DFT results

Ga2CrN3 (C2/m) by PET-OMat-S (machine-learned potential) => shear modulus (Hill average) 139.8 GPa, Young's modulus (Hill average) 344.0 GPa, highest zone-centre vibration of the computed cell 599.3 cm⁻¹, Poisson's ratio (Hill average) 0.230, longitudinal speed of sound in a polycrystal 7.710 km/s, transverse speed of sound in a polycrystal 4.565 km/s